Computed values

rhombohedral RbHoO2 (10-11)/tetragonal Si3Ge (210) [diamond structure (310)] / r2SCAN+rVV10 with HSE06 band edges (remark: 4f levels left out) / valence offset (film less substrate) -3.53 eV / conduction offset (film less substrate) 0.707 eV
Ta3Ca/a-Al2O3 / r2SCAN (remark: a learned potential made the glass) / work function of the parted electrode 2.70 eV / unrelaxed work of separation 2.22 J/m²
tetragonal FeNi (100) contact to orthorhombic molybdenum trioxide (100) / r2SCAN+rVV10 with HSE06 band edges (remark: this method failed a lab check: a barrier's change between two metals on one substrate) / electron barrier 0.259 eV / hole barrier 2.94 eV
GaSb/In0.6875Al0.1875Ga0.125As0.5Sb0.5 on GaSb(001) / HSE06 + SOC / electron barrier from the first layer into the second -0.369 eV / hole barrier from the first layer into the second 0.262 eV / calculated first layer's gap 0.589 eV / calculated second layer's gap 0.482 eV
F-43m TiPtGe(110) on F-43m ZnTe(110) / r2SCAN+rVV10 / work of separation 1.97 J/m² / shortest distance across 2.43 Å / interface dipole 0.201 eV
HfNCl on In2Se3-tet / r2SCAN+rVV10 with HSE06 band edges (remark: this method failed a lab check: barrier for holes) / hole barrier from the lower sheet into the upper 1.99 eV
gallium/a-Al2O3 / r2SCAN (remark: a learned potential made the glass; this method failed a lab check: effective work function on HfO₂) / effective work function 3.98 eV
hexagonal pentatitanium trisilicide (0001)/orthorhombic bismuth oxysulfide (110) stack / r2SCAN+rVV10 (remark: this method failed a lab check: work of separation) / work of separation 3.19 J/m²
tantalum nitride (10-10) [P-6m2]/cubic zinc ferrite (100) stack / r2SCAN+rVV10 / shortest distance across 1.96 Å / interface dipole -1.48 eV
Al3Sb/a-Al2O3 / r2SCAN (remark: a learned potential made the glass; this method failed a lab check: effective work function on HfO₂) / effective work function 3.77 eV
tetragonal lithium hydroxide (001)/cubic silicon (100) / r2SCAN+rVV10 with HSE06 band edges / valence offset (film less substrate) -1.41 eV / conduction offset (film less substrate) 3.66 eV
orthorhombic Ag2BaSnSe4 (010)/cubic germanium (111) / r2SCAN+rVV10 with HSE06 band edges / valence offset (film less substrate) -0.205 eV / conduction offset (film less substrate) -0.00357 eV
SnSb2Te4 on MoTe2 / r2SCAN+rVV10 with HSE06 band edges / electron barrier from the lower sheet into the upper -0.669 eV
In0.8125Ga0.1875As0.375P0.625/In0.6875Ga0.3125As0.5P0.5 (substrate: InP(001)) / HSE06 + SOC / electron barrier from the first layer into the second -0.0389 eV / hole barrier from the first layer into the second -0.0704 eV / calculated first layer's gap 1.05 eV / calculated second layer's gap 0.945 eV
Ag(111) on ZrO2-ended BaZrO3(001) (cubic perovskite structure) / r2SCAN+rVV10 with HSE06 band edges / electron barrier 1.80 eV
fcc gold (111) contact to zinc-blende aluminum antimonide (111)A, coincidence cell 2 / r2SCAN+rVV10 with HSE06 band edges (remark: this method failed a lab check: a barrier's change between two metals on one substrate) / electron barrier 0.949 eV / hole barrier 0.605 eV [measured: Au on AlSb: Schottky barrier for electrons 1.08 eV (n-type), Schottky barrier for holes 0.54 eV (300 K, p-type)]
P21/c MoO2(100) on P42/mnm TaO2(100) / r2SCAN+rVV10 / work of separation 2.96 J/m² / shortest distance across 1.94 Å / contact potential -0.370 eV
cubic bismuth stannate (110)/cubic cadmium selenide (110) / r2SCAN+rVV10 with HSE06 band edges / valence offset (film less substrate) -1.02 eV / conduction offset (film less substrate) 1.10 eV
C2/c BeP2(110) on C2/m Y2Si2O7(110) / r2SCAN+rVV10 with HSE06 band edges / valence offset (film less substrate) 2.58 eV / conduction offset (film less substrate) -2.49 eV
cubic strontium chloride (111)/tetragonal lanthanum oxyfluoride (101) stack / r2SCAN+rVV10 / work of separation 0.346 J/m² / shortest distance across 2.49 Å / interface dipole 0.698 eV
rhombohedral nickel subsulfide (10-11) contact to tetragonal AgLaOS (102) / r2SCAN+rVV10 with HSE06 band edges (remark: this method failed a lab check: a barrier's change between two metals on one substrate) / electron barrier 1.18 eV / hole barrier 1.21 eV
fcc gold (111)/monoclinic scandium niobate (010) stack / r2SCAN+rVV10 (remark: this method failed a lab check: work of separation) / work of separation 0.640 J/m²
GaAs0.25Sb0.75/In0.0625Ga0.9375Sb on InAs(110) / HSE06 + SOC / electron barrier from the first layer into the second 0.347 eV / hole barrier from the first layer into the second -0.127 eV / calculated first layer's gap 0.314 eV / calculated second layer's gap 0.534 eV
CoAl(110) on TiN(110) (rock salt structure) / r2SCAN+rVV10 / work of separation 2.97 J/m² / work of adhesion (at most twice the metal's surface energy) 2.97 J/m² / contact angle 83.5 degrees / spacing 1.94 Å